Formula; Space group; Case; Method; Remark; Result
Si(111) with one F on each top Si atom; -; etch step (*Si)3SiF + FNO(g) → (*Si)2SiF2 + *Si(NO) (FNO breaking the Si-Si back bond), 1.15 nm² surface cell; rev-vdW-DF2//r²SCAN+rVV10; "not checked against measurements; other bonds change too"; ΔE from the separated reactants to the product -2.59 eV
loss of CO from Ru(CO)2(PH3) to give Ru(CO)(PH3) in the gas phase; -; -; PBE0-D3(BJ)//ωB97X-D3(BJ); "not checked against measurements; a ground state's spin is unsure"; bond dissociation energy at 0 K 1.95 eV
the reaction Al(CH3CH(CH2)CH3)* + H* → Al* + CH3CH(CH3)CH3* on Al/Co-terminated CoAl(110); -; -; RPBE//rev-vdW-DF2; -; activation energy E_a (reference: reactants adsorbed separately) 2.03 eV
amorphous In-Ga-Zn oxide (In:Ga:Zn = 1:2:1); -; O atom (bonded to 1 In, 2 Ga and 1 Zn at 1.85 to 2.24 Å) (the higher in coupling of 2 such), defect-free, quenched sample 1; LAK on r²SCAN geometries; "such values missed their lab check; a learned potential made the glass; the sign means little, as η is near 1"; C_Q (e²qQ/h) of ¹⁷O 2.73 MHz
silicon carbide (SiC); P6_3mc; substitutional B on the Si site at the (4,1) stacking fault on the (0001) plane, 4H host, Zhdanov sequence running toward the Si-terminated surface, -1 charge state, energy zero at its bulk hexagonal site on the polar SF's lower-energy side; PBEsol on rescaled r²SCAN geometries (VASP); "not checked against measurements; uncertain by about 0.005 eV from the potential step across the fault"; "segregation energy in a cubic-stacked layer 0.3 Å from the fault centre towards the cation face -0.008 eV; E_site (cubic stacking, 2.2 Å from the fault midplane toward the anion face) 0.052 eV; E_site at d = 2.8 Å from the fault center (cation-face side, hexagonal layer) -0.051 eV"
gas-phase reaction LaCp2(nPr) → LaCp2 + nPr; -; -; a collision-limit estimate on CCSD(T)//PBE0-D3(BJ); "not checked against measurements; a large T1 diagnostic"; "log₁₀ of the upper-bound high-pressure-limit rate coefficient in s⁻¹ at 200 °C -10.7; log₁₀ of the upper-bound high-pressure-limit rate coefficient in s⁻¹ at 300 °C -5.5; log₁₀ of the upper-bound high-pressure-limit rate coefficient in s⁻¹ at 400 °C -1.8"
InGaZnO4 with an amorphous structure; -; Ga atom (bonded to 4 O at 1.81 to 1.92 Å), quenched sample no. 6, free of defects; LAK on r²SCAN geometries; "such values missed their lab check; a learned potential made the glass"; ⁷¹Ga quadrupole coupling constant (C_Q) 19.0 MHz
Ru(EtCp)2 adsorbed on bare θ-TaN(0001), ending in Ta; -; 1.12 intact molecules per nm²; r²SCAN+rVV10; "the program warned about an electronic state; partly dissociated, with a bond stretched by over 18%; the surface is metastable, as it has a lower form; at best metastable, as a reacted form is lower in r2SCAN+rVV10"; "Bader charge on the adsorbate (net, positive for electron loss) -2.46 e; work function change upon adsorption -2.32 eV"
tetragonal P42/nmc HfO2 with Mg substituting 3.12% of the cation sites and charge-compensating vacancies on 1.56% of the O sites; -; in-plane lattice fixed to the polar phase's (111) plane at +3% biaxial strain, most stable orientation of this phase, one Hf31MgO63 special quasirandom structure; HSE06 on r²SCAN+rVV10 geometries; "not checked against measurements; the tetragonal cell is distorted, and is tetragonal only on average"; "HOMO energy relative to the polar Pca2_1 film, anion-aligned 0.00 eV; CBM relative to the polar Pca21 film's CBM, anion-aligned 0.35 eV"
amorphous Ga-Zn oxide (Ga:Zn = 5:1); -; "Ga atom (neighbours O at 1.83, 1.86 and 1.88 Å; H at 1.57 Å; nearest metal Zn at 2.96 Å; 1.57 Å from the defect) at an O vacancy holding two H (charge +2; as one H on metal and a hydroxyl; the missing O was bonded to 2 Ga and 2 Zn; nearest metals Ga at 1.8 Å, Zn at 2.2 Å, Ga at 2.3 Å, Zn at 2.5 Å and Ga at 3.2 Å)"; r²SCAN ΔSCF; "not checked against measurements; a learned potential made the glass; without the cell's charged background, about 0.2 eV higher per unit of positive charge"; Ga 2p chemical shift in binding energy, referenced to the average of all Ga sites in the defect-free film 0.05 eV
the gas-phase reaction HfCpCl3 + Si(NH2)4 → Hf(NH2)CpCl2 + SiCl(NH2)3; -; "second reactant: a molecular model of an amino group; surface modeled: silicon nitride"; ωB97X-D3(BJ); another of the model's groups binds in the highest saddle, which may lie too low; "activation entropy at 298 K and 1 bar relative to the separated reactants on the singlet surface -213.9 J/(mol K); ZPE contribution to ΔH‡ relative to the separated reactants on the singlet surface 10.9 kJ mol⁻¹"
aqueous Si-O scission with HF as the etching species (Si(OSiH3)F2-OSiH3 cluster for SiO2); -; with 4 extra explicit water molecules and 1 M etchant, via an associative route; ωB97M-V/SMD//B3LYP-D4; this method missed its lab check; "in vacuo electronic energy contribution to the free energy of activation at 25 °C 38.0 kJ mol⁻¹; implicit-solvent correction to the activation free energy at 25 °C -67.3 kJ mol⁻¹; ΔZPVE term in ΔG‡ (25 °C) 9.8 kJ mol⁻¹; thermal enthalpy correction to ΔG‡ (excluding ZPE) at 25 °C -3.2 kJ mol⁻¹; -TΔS term in the Gibbs free energy barrier at 25 °C 65.0 kJ mol⁻¹"
polar orthorhombic HfO2 (S.G. 29, Pca21), 6.25% O site vacancies, uncompensated; -; free of stress, Hf32O60 per cell, easiest unconstrained route found for 180° polarization switching in 32 formula units; GGA-PBEsol; "not checked against measurements; may be too low; a path that begins at a vacancy wasn't tried"; ferroelectric switching barrier 47.9 meV per formula unit
I atom transfer from adsorbed SiCl3I to the Si-terminated C54-TiSi2(111) surface, leaving SiCl3*; -; -; rev-vdW-DF2; not checked against measurements; reaction energy with each species adsorbed separately -1.13 eV
Sc3MgRu2; P4/mmm; r2SCAN-optimized geometry; r²SCAN; -; "resistivity–mean free path product for transport along a, constant-λ approximation 12.8 ×10⁻¹⁶ Ω m²; product of bulk resistivity and electron mean free path for current along c, with constant mean free path 11.3 ×10⁻¹⁶ Ω m²; ρ×λ figure of merit (constant mean free path, from the isotropic average of the conductivity tensor) 12.3 ×10⁻¹⁶ Ω m²"
a-InZnO (In:Zn = 1:2); -; "O atom (bonded to 1 In and 3 Zn; 2.72 Å from the defect) at an O vacancy holding one H (charge -1; as H on metal; the missing O was bonded to 4 In; nearest metals In at 1.9 Å, In at 2.2 Å, In at 2.3 Å, In at 2.7 Å and Zn at 2.9 Å)"; r²SCAN; "not checked against measurements; a learned potential made the glass; it may ionize in a larger cell; metals trap two of the electrons, and in HSE06 such forms are almost never as stable as charge +1; without the cell's charged background, about 0.2 eV higher per unit of positive charge; with the core hole its sign may differ"; "initial-state O 1s core-level shift (CLS) from the mean O binding energy in the defect-free film -0.50 eV; initial-state contribution to the O 1s binding energy shift, referenced to the same atom with no defect present -0.17 eV"
gas-phase reaction C6H6 → cyclo[CCHCHCHCHCH] + H; -; -; ωB97M-V//PBE0-D3(BJ); -; ΔH_rxn at 298 K 474.0 kJ mol⁻¹
Nb(OEt)5 adsorbed on bare Cu(111); -; 0.67 intact molecules per nm²; rev-vdW-DF2; "the same calculation in r2SCAN+rVV10 missed its lab check; counts from the monomer, though the vapour can be largely dimers"; E_slab+ads − E_slab − E_ads,free -1.28 eV
molybdenum disilicide (MoSi2); I4/mmm; free-standing (001) slab, 1.17 nm thick,, conduction along [010] at 300 K, slab of 9 atomic layers cleaved to leave Si 1.29 Å above the underlying Mo plane on each face, ordered array of 9.7 Cl adatoms per nm² on the upper face; RPBE on rescaled r²SCAN geometries; "not checked against measurements; the adsorbed atoms are so close that they probably repel and overlap"; "width-normalized ballistic conductance 5.43 G₀/nm; ballistic conductance normalised to cross-sectional area 0.355 ×10¹⁵ S/m²; (G_bal/A)/(G_bal/A)_bulk 3.19; bulk-normalized conductivity (CRTA, same τ as bulk) 2.25; ballistic conductance normalized to the clean-film value in the same crystallographic direction 1.49"
gaseous RhCp(CO)(NCMe)⁺; -; doublet, cation of: (acetonitrile)(carbonyl)(cyclopentadienyl)rhodium; ωB97X-D3(BJ); -; zero-point energy 3.837 eV
the gas-phase dissociative electron attachment e⁻ + MgCpBr → MgBr + Cp⁻; -; -; r²SCAN-D4//ωB97X-D3(BJ); not checked against measurements; minimum energy thermochemically required for the reaction at 0 K 1.74 eV
IrSi(011) surface reaction cyclo[C(CHCH2)CHCHCHCH]* → cyclo[C(CHCH2)CCHCHCH]* + H* (silicon termination, unit cell with b < a < c); -; -; r²SCAN+rVV10//rev-vdW-DF2; the same calculation in rev-vdW-DF2 missed its lab check; transition-state energy relative to the adsorbed reactant 1.31 eV
the gas-phase reaction La(OMe)3 + H2O → La(OH)(OMe)2 + MeOH; -; -; PBE0-D3(BJ); "not checked against measurements; the saddle lies below the separated products; the reactants first form a complex; the barrier from the reactants' complex may be much higher"; "one-step barrier height in enthalpy at 298 K with respect to the free reactants -63.9 kJ mol⁻¹; entropy of activation at 298 K and 1 bar (elementary step, from separated reactants) -152 J/(mol K)"
Ti substituting for one Ta atom in the first layer of the Ta(110) surface; -; -; rev-vdW-DF2; this method missed its lab check on pure metals; "reaction energy ΔE for host + Ti(s) → Ti-substituted host + Ta(s) -0.19 eV; ΔE_seg (this site minus the equivalent site at 4.6 Å depth) -0.35 eV"
Si substituting for Al at the Σ3 (112)[1-10] symmetric tilt grain boundary in L1_2 Al3Sc; -; solute concentration at the boundary of 1 atom/1.64 nm²; RPBE; "not checked against measurements; the cut leaves faces that lie above the crystal's plain ones"; Rice-Wang embrittlement energy per solute atom, signed negative for embrittlers and positive for cohesion enhancers, solute at its lowest-energy site on either fracture surface -0.25 eV
atomic I adsorbed on Ru/Si-terminated CsCl-type RuSi(110); -; -; detailed balance with unit sticking on optB88-vdW//rev-vdW-DF2; the same calculation in rev-vdW-DF2 missed its lab check on binding energies; "log10 of the desorption rate constant in s⁻¹ at 200 °C -14.1; log10 of the desorption rate constant in s⁻¹ at 300 °C -9.2; log10 of the desorption rate constant in s⁻¹ at 400 °C -5.8"
SiCl2N(CH3)2 adsorbed on Si-terminated PtSi(011) (axes b < a < c); -; -; optB88-vdW//rev-vdW-DF2; the same calculation in rev-vdW-DF2 missed its lab check; E_f vs. CH4(g), NH3(g), SiH4(g), HCl(g) and H2(g) -2.04 eV
H/Al(110) with 2.2 H atoms nm⁻² adsorbed on the originally clean surface; -; 0.90 nm² surface cell; RPBE//r²SCAN+rVV10; r2SCAN+rVV10 missed its lab check on level shifts; "work function 4.41 eV; change in work function from the unmodified surface 0.38 eV"
the product complex of the gas-phase ligand exchange GaF3 + Al(CH3)2Cl → GaClF2 + Al(CH3)2F; -; singlet; ωB97X-D3(BJ); -; "d(Ga–F) for the bond broken by the reaction 1.90 Å; MBO(Ga–F) for the bond broken during the reaction 0.56; d(Al–Cl) for the bond broken by the reaction 4.32 Å; MBO(Al–Cl) for the bond broken during the reaction 0.00; distance between the Ga and Cl atoms that become bonded in the reaction 2.10 Å; Mayer bond order for the gallium–chlorine bond established in the course of the reaction 1.20"
Rh atom occupying an W site in amorphous W2N; -; mean value over the sites sampled; RPBE on r²SCAN geometries; "not checked against measurements; a learned potential made the glass"; E_sub with μ_Rh and μ_W set to the bulk elements -0.40 eV
reactant complex (RC) for the ligand-exchange reaction GaF3 + Zn(C2H5)2 → Ga(C2H5)F2 + Zn(C2H5)F in the gas phase; -; singlet state; ωB97X-D3(BJ); -; "entropy relative to the separated reactants at 298 K and 1 bar -172.6 J/(mol K); Ga–C distance for the extra bond between the two reactants 2.39 Å; Ga–C Mayer BO (additional inter-reactant bond) 0.25; q_Hirshfeld (first reactant fragment) -0.16 e"
gaseous BCl2(NMe3); -; name: dichloro(trimethylamine)boron; ωB97X-D3(BJ); -; "net Hirshfeld charge on the B atom -0.04 e; per-atom Cl Hirshfeld charge -0.17 e; Hirshfeld charge on the trimethylamine ligand 0.39 e; Hirshfeld spin density on B 0.65; spin population (Hirshfeld) of each chlorine atom 0.11; Hirshfeld spin population on the trimethylamine ligand 0.14"